Relaxed structures from a DFT study of interstitial O near the interface of monoclinic HfO2(001) on amorphous SiO2

They can include metastable forms and reference structures, such as a clean host or a free molecule. Learned potentials proposed many of the starting structures, and made any amorphous part.

A periodic cell (Hf100O357Si78), relaxed in HSE06:
535
Lattice="11.5873 11.5557 0 -11.3424 11.5557 0 0 0 26.6217" pbc="T T T"
O -0.962 1.835 0.099
O 0.525 4.081 0.056
O 2.878 8.639 0.107
O -3.52 8.84 0.108
O 7.934 8.832 0.112
O -8.01 11.322 0.094
O 3.451 11.324 0.086
O -0.845 13.388 0.104
O 0.652 15.637 0.05
O 3 20.202 0.087
O 1.177 6.734 0.208
O 1.303 18.293 0.211
O -5.186 15.702 0.308
O 6.269 15.714 0.306
O -1.826 5.3 0.53
O 0.59 9.308 0.511
O -8.563 13.849 0.513
O 2.903 13.855 0.51
O -1.705 16.852 0.527
O 0.71 20.864 0.51
O -3.885 11.815 0.617
O 7.571 11.824 0.601
O -5.998 7.025 0.744
Hf -5.774 11.406 0.675
Hf 5.682 11.406 0.68
O 5.441 6.994 0.824
Hf 3.681 18.347 0.937
Hf 3.525 6.774 0.976
Hf -1.463 9.017 0.973
Hf -1.345 20.572 0.972
Hf 0.784 2.234 1.222
Hf -3.715 4.502 1.241
Hf 0.906 13.789 1.22
Hf -3.587 16.042 1.248
Hf -2.218 12.346 1.405
Hf 9.24 12.354 1.385
Hf -6.616 14.745 1.39
Hf 4.842 14.755 1.386
Hf 0.128 5.588 1.586
Hf -9.061 10.099 1.552
Hf 2.41 10.102 1.557
Hf 0.251 17.144 1.584
Hf -4.64 7.998 1.679
Hf 6.823 7.992 1.692
O 3.6 4.882 1.752
O -10.147 11.872 1.779
O 1.318 11.871 1.777
O -3.032 14.24 1.813
O 8.436 14.259 1.803
O 3.738 16.474 1.759
O -5.612 9.735 1.889
O 5.848 9.726 1.883
O -0.834 7.355 2.006
O -0.713 18.912 2.004
O -1.334 10.691 2.398
O 10.125 10.702 2.391
O -5.874 12.999 2.361
O 5.591 13.017 2.36
O 0.909 3.78 2.544
O -3.718 6.173 2.464
O 1.029 15.334 2.54
O -3.595 17.719 2.467
O -8.184 8.355 2.564
O 3.299 8.364 2.587
O -0.641 1.75 2.737
O -2.846 8.67 2.721
O 8.622 8.676 2.72
O -0.52 13.301 2.736
O 1.693 6.28 2.809
O -7.615 10.958 2.788
O 3.865 10.973 2.767
O -5.043 15.568 2.822
O 6.428 15.582 2.824
O 1.785 17.828 2.832
O -1.131 5.122 3.234
O 8.264 12.132 3.239
O -7.793 14.407 3.237
O 3.658 14.42 3.216
O -1.015 16.677 3.23
O 1.257 9.741 3.275
O -3.198 12.109 3.281
O 1.366 21.294 3.268
O -5.585 7.579 3.483
O 5.934 7.606 3.545
Hf 2.617 4.614 3.693
Hf -1.965 6.972 3.713
Hf -6.632 9.347 3.746
Hf -11.127 11.56 3.652
Hf 0.335 11.557 3.652
Hf -4.2 13.84 3.685
Hf 7.278 13.858 3.675
Hf 2.741 16.184 3.696
Hf -1.848 18.531 3.707
Hf 4.848 9.361 3.754
Hf -7.375 12.603 4.033
Hf 4.079 12.619 4.015
Hf 1.784 7.934 4.14
Hf -2.798 10.3 4.101
Hf 8.679 10.334 4.079
Hf 1.884 19.49 4.131
Hf -0.604 3.354 4.159
Hf -5.148 5.694 4.178
Hf -0.483 14.911 4.153
Hf -5.032 17.23 4.176
O 6.667 10.111 4.415
O -9.409 12.343 4.412
O 2.055 12.358 4.402
O -2.608 3.04 4.51
O 4.313 5.411 4.453
O -4.81 10.022 4.46
O -2.484 14.592 4.5
O 4.445 16.942 4.486
O -0.228 7.565 4.563
O -0.126 19.124 4.571
O -0.918 10.555 5.045
O 10.545 10.556 5.044
O -5.483 12.859 5.032
O 5.978 12.886 5.03
O 1.308 3.635 5.104
O -3.247 5.936 5.118
O 1.429 15.197 5.098
O -3.112 17.494 5.12
O -7.827 8.252 5.157
O 3.666 8.25 5.177
O -0.312 1.47 5.338
O -7.087 10.716 5.35
O 4.357 10.754 5.325
O -0.187 13.023 5.335
O 2.069 6.074 5.412
O -2.502 8.385 5.373
O -4.733 15.305 5.368
O 6.731 15.341 5.387
O 2.191 17.635 5.415
O -2.405 19.956 5.387
O 8.283 11.429 5.839
O 1.378 8.971 5.923
O -3.184 11.299 5.922
O -7.747 13.581 5.908
O 3.72 13.615 5.895
O 1.483 20.525 5.922
O -0.966 4.386 5.955
O -5.508 6.603 6.047
O -0.845 15.932 5.955
O 5.977 6.42 6.087
Hf 6.271 11.07 6.221
Hf 1.591 1.734 6.288
Hf -0.601 8.62 6.342
Hf -5.183 10.959 6.293
Hf 1.72 13.295 6.282
Hf -2.862 15.599 6.336
Hf -2.979 4.058 6.351
Hf 3.932 6.342 6.381
Hf 4.049 17.924 6.375
Hf -0.489 20.174 6.356
O 6.162 8.804 6.681
Hf -8.362 9.656 6.747
Hf -1.436 11.973 6.71
Hf 10.02 11.979 6.71
Hf -6.026 14.298 6.714
Hf 5.431 14.339 6.723
Hf 0.776 5.061 6.791
Hf -3.761 7.351 6.792
Hf 3.125 9.654 6.755
Hf 0.897 16.617 6.785
Hf -3.626 18.872 6.768
O -9.335 11.441 7.044
O 2.147 11.447 7.038
O 4.326 4.501 7.123
O -4.745 9.126 7.107
O -2.374 13.788 7.13
O -0.147 6.854 7.234
O 9.111 13.807 7.157
O 4.491 16.108 7.153
O -0.014 18.404 7.234
O 7.192 9.535 7.399
O -0.584 10.279 7.641
O 6.32 12.639 7.649
O -0.476 21.837 7.638
O 1.644 3.343 7.716
O -5.134 12.6 7.657
O 1.777 14.908 7.711
O -2.78 17.205 7.749
O -2.893 5.659 7.768
O 3.951 7.926 7.802
O -7.465 7.962 7.768
O -6.681 10.517 7.931
O 4.807 10.521 7.926
O 0.228 12.845 7.944
O 0.099 1.284 7.954
O 2.436 5.894 8.042
O -2.106 8.193 8.033
O -4.325 15.181 7.982
O 7.145 15.186 7.996
O 2.569 17.475 8.043
O -1.951 19.715 8.06
O 2.009 9.31 8.508
O -2.516 11.636 8.516
O 8.909 11.611 8.504
O -7.053 13.985 8.544
O 4.397 13.998 8.54
O 2.124 20.854 8.509
O -0.316 4.702 8.616
O 6.692 7.075 8.648
O -0.186 16.255 8.609
O -4.798 7.035 8.679
Hf -5.796 8.806 8.941
Hf 5.67 8.818 8.947
Hf -10.387 11.107 8.876
Hf 1.092 11.114 8.871
Hf -3.435 13.427 8.898
Hf 8.034 13.427 8.906
Hf 3.322 4.2 8.973
Hf 3.441 15.77 8.98
Hf -1.233 6.51 9.066
Hf -1.094 18.059 9.079
Hf -6.643 12.147 9.287
Hf 4.828 12.16 9.284
Hf 0.156 2.891 9.375
Hf -4.365 5.207 9.438
Hf 2.493 7.55 9.447
Hf -2.086 9.832 9.358
Hf 9.35 9.818 9.381
Hf 0.281 14.446 9.372
Hf -4.238 16.774 9.414
Hf 2.612 19.111 9.458
O -4.073 9.536 9.732
O -8.641 11.813 9.664
O 2.832 11.819 9.662
O -6.242 16.478 9.839
O -1.827 2.42 9.883
O 0.527 7.1 9.918
O 7.4 9.427 9.882
O -1.708 13.989 9.867
O 5.218 16.451 9.867
O 0.655 18.651 9.937
O -0.208 10.136 10.198
O -0.111 21.688 10.195
O 2.019 3.184 10.306
O -4.755 12.399 10.252
O 6.708 12.401 10.251
O 2.139 14.739 10.306
O -2.502 5.374 10.395
O -7.04 7.739 10.391
O 4.449 7.761 10.382
O -2.381 16.911 10.36
O -6.326 10.229 10.514
O 5.142 10.245 10.513
O 0.589 12.549 10.546
O 7.461 14.848 10.532
O -4.016 14.857 10.518
O 0.467 0.988 10.551
O 2.845 5.61 10.635
O 2.957 17.158 10.642
O -1.77 7.912 10.731
O -1.641 19.445 10.768
O 2.115 8.827 11.101
O -2.493 10.949 11.138
O 8.962 10.967 11.143
O -7.026 13.175 11.067
O 4.439 13.183 11.065
O 2.23 20.388 11.112
O -0.092 15.43 11.247
O -0.212 3.871 11.252
O -4.748 6.121 11.519
Hf -9.022 12.765 11.528
Hf 2.444 12.772 11.523
O -4.616 17.71 11.509
Hf -2.248 3.625 11.588
Hf 4.722 5.933 11.62
Hf -4.401 10.458 11.604
Hf -2.13 15.187 11.572
Hf 4.835 17.477 11.631
Hf 0.116 8.246 11.707
Hf 7.072 10.438 11.656
Hf 0.236 19.797 11.729
Hf -0.707 11.532 11.831
Hf 10.752 11.538 11.832
Hf -5.213 13.757 11.786
Hf 6.252 13.752 11.794
Hf -7.613 9.464 11.9
Hf 3.85 9.474 11.889
Hf 1.555 4.597 12.028
Hf 1.671 16.149 12.034
O -8.446 11.138 12.342
O 3.013 11.143 12.338
Hf -3.053 7.032 12.389
O -3.941 8.759 12.38
Hf -2.93 18.603 12.43
O 7.582 8.795 12.515
O -6.329 15.424 12.472
O 5.134 15.414 12.491
O 1.465 6.868 12.57
O 1.586 18.419 12.58
O -0.444 9.833 12.704
O -0.322 21.396 12.707
O 2.546 2.897 12.843
O -1.706 13.205 12.791
O 9.757 13.207 12.806
O 2.663 14.449 12.844
O -4.139 12.231 12.874
O 7.323 12.233 12.89
O -7.461 7.704 12.998
O 4.009 7.707 12.981
O -3.725 14.63 13.027
O 7.736 14.63 13.04
O -2.114 4.942 13.087
O -6.011 10.516 13.084
O 5.441 10.509 13.098
O -1.99 16.511 13.066
O -0.978 7.067 13.176
O -10.655 12.203 13.159
O 0.809 12.21 13.156
O -0.853 18.633 13.22
O 3.294 5.39 13.267
O 3.411 16.94 13.276
Si -7.341 14.68 13.534
Si 4.117 14.669 13.542
O 0.474 4.776 13.65
Si 2.722 6.882 13.582
O -6.555 13.172 13.592
O 4.898 13.16 13.597
Si -3.093 13.264 13.637
Si 2.842 18.431 13.595
Si 8.369 13.267 13.651
O 0.588 16.327 13.655
Si -0.877 5.578 13.937
Si -0.762 17.128 13.947
Si -6.31 11.623 14.227
Si 5.146 11.618 14.242
O 1.603 9.828 14.269
O 1.722 21.366 14.271
O -3.39 6.925 14.368
O -3.268 18.435 14.403
Si -10.65 11.267 14.467
Si 0.818 11.282 14.469
O -7.433 15.087 15.049
O 2.314 7.412 15.056
O -0.687 11.01 15.057
O 10.776 10.997 15.061
O -7.552 11.085 15.063
O 3.91 11.076 15.084
O 4.011 15.067 15.059
O 2.432 18.955 15.07
O -3.147 13.244 15.259
O 8.316 13.245 15.273
O -5.209 11.814 15.38
O 6.252 11.815 15.389
O -1.053 5.372 15.537
Si 1.618 8.8 15.533
O -0.952 16.895 15.542
Si 1.748 20.35 15.544
O -2.498 9.096 15.57
O 8.98 9.068 15.575
O -9.849 11.946 15.725
O 1.616 11.961 15.727
Si -3.236 7.651 15.779
Si -3.106 19.184 15.801
O 0.074 8.639 15.954
Si -1.109 9.763 16.013
O 0.21 20.199 15.99
Si -0.985 21.309 16.023
Si -4.451 12.948 16.228
Si 7.008 12.949 16.236
Si -8.567 11.13 16.299
Si 2.886 11.131 16.311
O -4.693 7.849 16.425
O 6.782 7.842 16.446
O -5.34 14.301 16.438
O 6.118 14.302 16.439
Si -6.732 15.145 16.488
Si 4.723 15.141 16.491
O -8.982 9.594 16.673
O 2.455 9.598 16.679
O 4.779 5.163 16.788
O 4.888 16.717 16.777
O -2.435 6.872 16.983
O -2.303 18.412 17.007
Si -1.207 5.833 17.075
Si -1.084 17.362 17.081
O -1.218 10.312 17.511
O 10.224 10.316 17.513
O -7.812 14.526 17.504
O 3.652 14.525 17.519
O 0.154 6.553 17.57
O -7.937 11.883 17.565
O 3.514 11.881 17.581
O 0.29 18.069 17.556
O -6.886 7.708 17.667
O 4.577 7.715 17.664
O -4.13 12.333 17.686
O 7.324 12.34 17.697
Si -5.377 8.316 17.793
Si 6.086 8.32 17.802
Si 4.203 6.156 17.935
O -5.14 9.901 17.876
O 6.325 9.905 17.876
Si 4.329 17.704 17.937
O 2.624 5.999 18.123
O 2.754 17.546 18.149
O -1.442 4.669 18.221
O -1.32 16.203 18.23
Si -8.266 13.254 18.369
Si 3.194 13.254 18.383
O 1.504 1.721 18.698
Si -4.425 11.088 18.709
Si 7.033 11.091 18.716
O 1.622 13.285 18.713
Si 1.203 6.365 18.774
Si 1.323 17.908 18.777
Si -1.394 10.587 19.076
Si 10.061 10.593 19.078
O -4.803 7.697 19.191
O 6.647 7.708 19.208
O 4.971 5.673 19.268
O 5.116 17.212 19.256
O -2.99 10.698 19.369
O 8.467 10.708 19.381
O -0.594 11.933 19.445
O 10.868 11.937 19.439
O 1.327 7.715 19.631
O 1.427 19.27 19.617
Si -0.748 4.377 19.69
O 0.66 5.177 19.724
O -7.364 13.291 19.689
O 4.096 13.291 19.703
Si -0.63 15.924 19.702
O 0.776 16.728 19.735
Si 0.39 1.47 19.849
O -0.712 9.391 19.933
O -5.506 11.402 19.863
O 5.947 11.395 19.869
Si 0.51 13.024 19.864
O -0.6 20.952 19.936
O -0.441 2.833 20.003
O -0.324 14.383 20.028
Si -5.314 6.435 20.058
Si 6.136 6.442 20.068
O -4.075 5.457 20.328
O -3.968 17.016 20.329
Si 0.732 8.916 20.502
O -9.644 10.115 20.451
O 1.828 10.119 20.461
Si 0.844 20.471 20.496
Si -6.521 12.347 20.68
Si 4.944 12.346 20.69
O -1.665 4.863 20.933
O -1.554 16.421 20.935
O -10.153 12.548 21.197
O 1.312 12.547 21.209
O -5.998 6.828 21.482
O 5.46 6.831 21.497
O -7.66 11.541 21.541
O -5.514 13.277 21.518
O 5.961 13.274 21.518
Si -3.131 5.012 21.559
Si -9.263 11.229 21.578
Si 2.206 11.231 21.59
O 3.808 11.545 21.558
Si -3.021 16.572 21.558
O -6.125 15.758 21.993
O 5.355 15.756 21.987
O 0.676 20.027 22.049
O 0.558 8.474 22.055
O 7.876 15.148 22.15
O -3.601 15.153 22.149
Si -5.101 14.562 22.376
Si 6.375 14.56 22.376
Si 5.03 5.705 22.576
Si 5.158 17.259 22.563
O -3.166 6.186 22.698
O -3.051 17.748 22.695
O -9.743 10.599 23.015
O 1.727 10.6 23.026
O 3.541 5.835 23.122
O 3.664 17.381 23.098
Si 0.757 9.327 23.412
Si 0.873 20.883 23.404
O -5.465 5.841 23.854
O -5.288 14.035 23.904
O 6.182 14.035 23.905
O -5.341 17.388 23.861
O -0.562 21.367 23.944
Si -4.07 6.604 23.993
O -0.678 9.808 23.953
Si -3.951 18.161 23.993
O -4.341 8.167 24.254
O 7.111 8.166 24.258
O -1.205 12.249 24.331
O 10.257 12.251 24.331
O -0.211 2.975 24.415
O 1.707 4.69 24.374
O -0.105 14.535 24.417
O 1.825 16.235 24.357
O -3.176 10.405 24.492
O 8.283 10.401 24.494
Si 3.218 5.18 24.576
O 1.346 8.406 24.6
O -7.813 12.984 24.59
O 3.652 12.987 24.585
Si 3.336 16.729 24.552
O 1.457 19.961 24.595
O -0.764 5.485 24.76
Si -1.65 10.76 24.8
Si 9.809 10.759 24.796
O -0.637 17.049 24.76
Si -6.539 13.987 24.902
Si 4.927 13.988 24.898
O -7.21 15.442 24.937
O 4.256 15.444 24.924
Si 0.332 4.353 25.069
Si 0.452 15.909 25.064
Si -0.363 1.604 25.204
Si -0.246 13.163 25.208
O -3.322 6.023 25.312
Si -4.183 9.412 25.293
Si 7.274 9.411 25.298
O -3.198 17.582 25.309
O 3.458 6.217 25.73
O -5.513 10.197 25.712
O 5.945 10.196 25.717
O -10.209 12.618 25.674
O 1.254 12.631 25.675
O 3.568 17.774 25.702
Si -1.78 6.208 25.778
Si -1.659 17.764 25.779
O -1.321 7.713 26.009
Si -8.575 12.646 25.982
Si 2.89 12.651 25.978
O -1.202 19.27 26.01
Si 1.384 8.215 26.197
Si 1.502 19.771 26.192
O -1.489 10.759 26.417
O 9.971 10.758 26.413
O -6.136 13.381 26.37
O 5.325 13.387 26.369
